Compound, Symmetry, Case, Theory, Calculated band gap Eg [eV]
Ba2ZrPbO6, "P4/mmm, No. 123", (110)-plane biaxial strain: -1%, r2SCAN, 1.67
WSeTe, "P63mc, No. 186", "-2.25% biaxial strain parallel to (0001), zero out-of-plane strain", HSE06, 1.11